Computed values

* V3PN [Cmcm], (110) top surface, current along [1-10], single crystal with fully diffuse surfaces: r²SCAN + a Boltzmann size-effect model (remark: not checked against measurements; its bulk resistivity comes from a calculation that missed its lab check; the mean free path is too short for Boltzmann transport to be reliable) line resistivity at 295 K (5 nm CD, aspect ratio 1) 128 uOhm cm, line resistivity at 295 K (10 nm CD, aspect ratio 1) 108 uOhm cm, line resistivity at 295 K (20 nm CD, aspect ratio 1) 98.8 uOhm cm